First-principles data

rev-vdW-DF2//r2SCAN+rVV10 predicts that WCl5 adsorbed on a full inhibitor layer of (dimethylamino)trimethylsilane (bound by SiMe3(NMe2) + H* → SiC3H9* + C2H7N; 2.8 per nm²), less one molecule per cell, on a-SiO2 (4.1 OH/nm²) (1.45 nm² cell) (remark: not checked against measurements; one patch of a glass that a learned potential made; the slab has a lower form) has an adsorption energy for molecular (undissociated) adsorption, negative if favorable of -0.65 eV.